Within r2SCAN, AlGa3N2As2 [P3m1] is found to have a lowest optical phonon at the zone centre (negative if imaginary) of 55.26 cm⁻¹.
As1 Ba1 Fe2 P1 [I4mm, No. 107] (+1.5% uniaxial strain along [100]) was studied in PBEsol, where its lowest optical phonon at the zone centre (negative if imaginary) equals 100.5 cm⁻¹.
Within PBEsol, C1 Ge2 Si1 Sn4 [Amm2, No. 38] (-0.8% uniaxial strain along [100]) is found to have a lowest optical phonon at the zone centre (negative if imaginary) of 38.32 cm⁻¹.
Br6 Cd1 Ge1 [R-3, No. 148] was studied in r2SCAN, where its lowest optical phonon at the zone centre (negative if imaginary) equals 44.22 cm⁻¹.
Bi1 S1 Sb1 Se1 Te1 [Cm, No. 8] (+2% biaxial strain in the (100) plane) was studied in rVV10, where its lowest optical phonon at the zone centre (negative if imaginary) equals -39.58 cm⁻¹.
SnO2 (tin oxide) [P21/c, No. 14] was studied in PBEsol, where its lowest optical phonon at the zone centre (negative if imaginary) equals -52.89 cm⁻¹.
Z-phase TaCrN [P4/nmm] (-0.75% biaxial strain in the (001) plane) was studied in r2SCAN, where its lowest optical phonon at the zone centre (negative if imaginary) equals 112.4 cm⁻¹.
Within vdW-DF-C09, MgRuGa [Pmmm] (+2.4% biaxial strain in the (100) plane) is found to have a lowest optical phonon at the zone centre (negative if imaginary) of 140.7 cm⁻¹.
Within LDA, Hg3 S2 Se1 [Imm2, No. 44] is found to have a lowest optical phonon at the zone centre (negative if imaginary) of 22.65 cm⁻¹.
Cs2 Ge1 P2 [Ibam, No. 72] (-2.4% biaxial strain in the (100) plane) was studied in r2SCAN, where its lowest optical phonon at the zone centre (negative if imaginary) equals 41.08 cm⁻¹.
Within PET-MAD-S 1.6 (machine-learned potential), Ag2 Mg1 Se4 Si1 [I-4, No. 82] is found to have a lowest optical phonon at the zone centre (negative if imaginary) of 23.16 cm⁻¹.
Within r2SCAN+D3(BJ), B1 Li1 Se2 [I-42d, No. 122] (at 4.5 GPa) is found to have a lowest optical phonon at the zone centre (negative if imaginary) of 95.16 cm⁻¹, a mean electronic relative permittivity of 5.955, a long-wavelength refractive index (mean over directions) of 2.440 and a birefringence (extraordinary less ordinary index) of -0.011.
Ge2 Pb1 Si5 [Pmm2, No. 25] was studied in GFN1-xTB (tight binding), where its lowest optical phonon at the zone centre (negative if imaginary) equals 26.44 cm⁻¹.
Within PET-OMat-S (machine-learned potential), HfNbSi (hafnium niobium silicide) [Ima2, No. 46] is found to have a lowest optical phonon at the zone centre (negative if imaginary) of 114.1 cm⁻¹.
Within PET-OMat-S (machine-learned potential), Zr3AlC (zirconium aluminum carbide) [Pm-3m, No. 221] is found to have a lowest optical phonon at the zone centre (negative if imaginary) of 170.0 cm⁻¹.
Within PET-OMAD-S (machine-learned potential), L12 Pd3Sn [Pm-3m, No. 221] (+1.5% biaxial strain in the (111) plane) is found to have a lowest optical phonon at the zone centre (negative if imaginary) of 101.4 cm⁻¹.